First-principles data

a-Ga2O3, Ga atom (neighbours O at 1.89, 1.92, 1.93 and 2.17 Å; H at 1.59 Å; nearest metal Ga at 2.93 Å; 1.59 Å from the defect) at an O vacancy holding one H (charge -1; as H on metal; the missing O was bonded to 3 Ga; nearest metals Ga at 1.4 Å, Ga at 1.5 Å, Ga at 2.6 Å, Ga at 2.8 Å and Ga at 3.4 Å) by r2SCAN ΔSCF (remark: not checked against measurements; a learned potential made the glass; the structure isn't a minimum in HSE06; metals trap two of the electrons; without the cell's charged background, about 0.2 eV higher per unit of positive charge) => core-level Ga 2p binding-energy shift (relative to its element's mean in the defect-free film) -0.25 eV
C2H5 abstraction from adsorbed Al(C2H5)2(Cp), giving Al(C2H5)(Cp)* + C2H5*, on Al/Rh-terminated RhAl(110) by rev-vdW-DF2 (remark: this method missed its lab check; an adsorbate's ring lies on the surface, and has nearly left its metal) => activation barrier from the adsorbed reactant 0.24 eV
Ga-doped wurtzite Zn0.67Mg0.33O with Ga on 8.33% of cation sites and charge-compensating vacancies on 4.17% of cation sites, zero pressure, single Zn26Mg16Ga4O48 SQS realization, lowest switching path found with all atoms free to move independently, 48 f.u. by r2SCAN+rVV10 (remark: not checked against measurements) => switching barrier 18.4 meV per formula unit
overall reaction ZrCl4(g) + 4 SiH2Cl2(g) = ZrSi2(s) + 2 SiCl2(g) + 8 HCl(g) by optB88-vdW//rev-vdW-DF2 (remark: this method missed its lab check, putting depositions too far uphill) => electronic reaction energy 9.74 eV, reaction free energy with each gas at 1 bar (200 °C) 6.46 eV, reaction free energy with each gas at 1 bar (300 °C) 5.82 eV, reaction free energy with each gas at 1 bar (400 °C) 5.19 eV
reaction Mo((CH3)3CN)2Cl2* + O* → Mo(CH3C(CH2)(CH3)N)((CH3)3CN)Cl2* + OH* on Mo(110) precovered with 9.1 O per nm², 1.75 nm² surface supercell by optB88-vdW//rev-vdW-DF2 (remark: the same calculation in rev-vdW-DF2 missed its lab check on clean surfaces' barriers; the clean surface's cell may differ in width) => energy of the transition state less that on the clean surface, both relative to the gas 2.28 eV
α-cristobalite SiO2(101) with 4.9 single silanols per nm², band of the O-H stretch of weakly hydrogen-bonded OH bonded to Si (the higher in wavenumber of 2 such; one mode per cell) at the reacting site after the step Hf-O-H* + AlMe3 → Hf-O-AlMe2* + CH4 (earlier: HfCl4 binds at O-H and loses Cl as HCl, then H2O replaces the grafted group's Cl with OH, releasing HCl (three times)), 1.6 nm² cell by DFT (PBEsol) (remark: the product may have lower forms) => mean length of the stretching bonds 0.975 Å
amorphous indium gallium zinc oxide with an atomic ratio of In:Ga:Zn = 3:1:1, O atom (bonded to 1 In and 2 Ga at 1.84 to 2.10 Å), non-defective cell, melt-quench realization 5 by HSE06 on r2SCAN geometries (remark: such values missed their lab check; a learned potential made the glass) => quadrupole coupling C_Q of ¹⁷O 5.80 MHz
amorphous indium gallium zinc oxide with an atomic ratio of In:Ga:Zn = 10:1:1, In atom (bonded to 5 O; 3.56 Å from the defect) at an O vacancy holding one H (charge +1; as H on metal; the missing O was bonded to 3 In and 1 Ga; nearest metals Ga at 1.9 Å, In at 2.3 Å, In at 2.5 Å, In at 2.8 Å and In at 3.5 Å) by LAK on r2SCAN geometries (remark: such values missed their lab check, which had only other elements; a learned potential made the glass) => quadrupole coupling C_Q of ¹¹⁵In -164 MHz
3-atom Bi cluster on clean beta-phase Si3N4(0001), prior to any reaction with the substrate by r2SCAN+rVV10 (remark: this method missed its lab check; the surface is metastable, as it has a lower form) => energy of the heaped or upright form less the flat-lying form 2.75 eV
wurtzite aluminum nitride, Va_N-Zn_Al pair, charge -1, spin 1/2, about Cs symmetry, nucleus: Al with 4 N at 1.87 to 1.90 Å, 5.9 Å from the atom with the most spin, mean of 2 alike by hybrid DFT (HSE06) (remark: the isotropic part lacks core polarization) => isotropic ²⁷Al hyperfine coupling a 12.9 MHz, axial ²⁷Al hyperfine coupling b (A∥ = a + 2b) 1.17 MHz
amorphous indium gallium zinc oxide with an atomic ratio of In:Ga:Zn = 1:3:6, Zn atom (bonded to 4 O; 3.61 Å from the defect) at an O vacancy with one H 2.4 Å away (charge -1; as H on metal; the missing O was bonded to 2 In, 1 Ga and 1 Zn; the metals nearest to the vacant site are In at 1.7 Å, Ga at 1.9 Å, Zn at 2.3 Å, In at 2.6 Å and Zn at 3.4 Å) by DFT (r2SCAN) (remark: such values missed their lab check; a learned potential made the glass; it may ionize in a larger cell; metals trap two of the electrons, and in HSE06 such forms are almost never as stable as charge +1) => quadrupole coupling C_Q of ⁶⁷Zn -26.3 MHz, field-gradient asymmetry η 0.42
Si(100)-(2×1), with one H on each dimer atom, gain peak (mostly the umbrella of CH3 bonded to C) in the infrared difference spectrum (after less before, reacting groups only, field normal to the surface, 20 cm-1 line width) of the step Si-H* + Hf(NEt2)4 → Si-Hf(NEt2)3* + HNEt2, 1.2 nm² cell by r2SCAN+rVV10 (remark: not checked against measurements; the product may have lower forms) => infrared intensity gained (per cell, as that of one line of the same height) 7.0 km/mol
amorphous In-Zn oxide (In:Zn = 1:2), O atom (bonded to 2 In and 2 Zn; 2.66 Å from the defect) at interstitial H (charge -1; as H on metal; nearest metals Zn at 1.8 Å, In at 2.0 Å, In at 2.1 Å, Zn at 2.9 Å and Zn at 2.9 Å) by DFT (r2SCAN) (remark: such values missed their lab check; a learned potential made the glass; usually not the lowest form at this charge; includes a lasting rearrangement of the glass) => quadrupole coupling C_Q of ¹⁷O 2.54 MHz, field-gradient asymmetry η 0.85
CHCHCHC* → CHCHC* + CH* on the Al/Cu-terminated θ-CuAl2(101) surface by r2SCAN+rVV10//rev-vdW-DF2 (remark: the same calculation in rev-vdW-DF2 missed its lab check) => activation barrier from the adsorbed reactant 1.63 eV
Si2N2O, recoiling Si atom, sinoite structure, axes c < b < a, bonded to 3 N and 1 O, 200-atom cell at 0 K, kicked about 3° off the line of one of its bonds, towards that neighbour, 3° from pointing at a bonded neighbour, 97° from the c axis, on a line that passes 0.1 Å from the O atom 1.6 Å ahead, one trajectory after a recoil of 32.6 eV by r2SCAN molecular dynamics => distance of the struck atom from its site (at 3.76 fs) 0.53 Å, distance of the struck atom from its site (at 5.34 fs) 0.67 Å, distance of the struck atom from its site (at 7.78 fs) 0.78 Å, distance of the struck atom from its site (at 10.8 fs) 0.83 Å, distance of the struck atom from its site (at 16.1 fs) 0.85 Å, distance of the struck atom from its site (at 24.28 fs) 0.76 Å
Al8SbAs7 (F-43m, #216), vanadium incorporated on the aluminum sublattice, ordered alloy, 16e site, 3 As + 1 Sb neighbours at a mean 2.49 Å by DD-RSH-CAM => distance from the V atom to its nearest neighbour, As (charge 0) 2.49 Å, displacement of the V atom from the lattice site (charge 0) 0.07 Å, distance from the V atom to its nearest neighbour, As (charge -1) 2.55 Å, displacement of the V atom from the lattice site (charge -1) 0.23 Å
the reaction CH3C(CH2)NCH2* → CH3C(CH2)NCH* + H* on Ni/Si-terminated NiSi(010) (axes b < a < c) by RPBE//rev-vdW-DF2 => activation barrier from the adsorbed reactant 1.61 eV, energy of the transition state relative to the gas-phase reactant -0.53 eV
HCO adsorbed on Rh(111) with a precoverage of 3.0 PF3 nm⁻², 1.01 nm² surface supercell by rev-vdW-DF2 (remark: this method missed its lab check on clean surfaces; an adsorbed state may be short-lived) => change in adsorption energy from the clean surface (positive if weaker) -0.02 eV
a regular Hf-O bond near the interface of orthorhombic Hf0.5Zr0.5O2(100) on amorphous Al2O3, 0.0 Å into the amorphous Al2O3 from interface 1, total charge 0, reaction: among the atoms of Hf-O + H2O, a step that breaks Al-O, Al-O, Al-O and O-H and forms Zr-O, Hf-O, Al-O, Al-O, Al-O and O-H by DFT (r2SCAN) (remark: one path at one site in one model; a more direct path may be much lower; not checked against measurements) => energy of the transition state relative to the neutral site alone and H2O in the gas 0.89 eV
N-decorated O vacancy near the interface of amorphous SiO2 on amorphous InGaZnO4, 3.1 Å deep in a-InGaZnO4, measured from interface 2 by hybrid DFT (HSE06) (remark: one site in one model; shallow levels aren't counted; the passivant doesn't stay bonded at the defect; includes a wider rearrangement of the stack; a more oxidized form may be more stable; its depth differs with its charge) => stable charge with the Fermi level at the VBM of amorphous InGaZnO4 5 e, stable charge with the Fermi level at the CBM of amorphous InGaZnO4 -1 e
the reaction TiCpCl3(g) + 7 SiH3Cl(g) → TiSi2(s) + 5 SiCl2(g) + 5/2 C2H2(g) + 21/2 H2(g) by ωB97M-V with measured sublimation enthalpies and rev-vdW-DF2's formation energy of the solid (remark: this method missed its lab check) => reaction enthalpy at 298 K 11.32 eV
(11-20) face of GaN, otherwise bare, reaction NH3(g) + Cl* → NH2* + HCl(g) (exchange with a surface group; the molecule's H atom bonds to the surface group's Cl atom, and the rest of the molecule stays on the surface) at a surface Ga atom, hydrogen attached to an adjacent nitrogen atom, in-plane cell area 1.14 nm² by r2SCAN+rVV10 (remark: its k-points omit Γ, so the gap may be too wide) => highest occupied level of the slab (before the step, relative to vacuum) -6.31 eV, lowest unoccupied level of the slab (before the step, relative to vacuum) -3.51 eV, highest occupied level of the slab (after the step, with any gaseous product gone, relative to vacuum) -5.66 eV, lowest unoccupied level of the slab (after the step, with any gaseous product gone, relative to vacuum) -2.97 eV
Mo3Al (Pm-3n), He trapped at a vacancy of Mo, He next to 10 Mo and 4 Al by r2SCAN+rVV10 on rescaled r2SCAN geometries (remark: not checked against measurements) => binding energy of interstitial He to the vacancy (positive if they attract, without zero-point energy) 3.62 eV, binding energy of interstitial He to the vacancy (positive if they attract, with zero-point energy from r2SCAN) 3.63 eV
monoclinic ZrO2 (P21/c), vanadium (V, which isn't a vacancy) on Zr's site, charge 0, spin 1/2, about C1 symmetry, nucleus: Zr with 7 O at 2.04 to 2.29 Å, 3.15 Å from the atom with the most spin by DD-PBE0 on HSE06 geometries (remark: not checked against measurements) => quadrupole coupling eQVzz/h of ⁹¹Zr -23.6 MHz